tetragonal MoSi2
functional: r2SCAN meta-GGA
theoretical band-gap energy: 0.00 eV